Computed values

According to DFT (r2SCAN), L10 manganese aluminum has a hyperbolic bandwidth of 0.00 eV, a C* (CIE L*C*h) of 4, a CIELAB lightness of 76, a color coordinate a* of 2, a b* of 4 and a minimum plasma energy over polarizations of 3.27 eV.